Computed values

InScS2 [P6_3/mmc] ((0001) plane strained biaxially by -4.5%, remaining dimensions unchanged) was studied in r²SCANh, where its strain energy per atom equals 39.42 meV per atom and its mean in-plane stress (negative in compression) equals -6.818 GPa.

Au2Pt3 [P-3m1] ((11-20) biaxial strain, ε = +3%) was studied in LDA, where its calculated band gap equals 0.00 eV.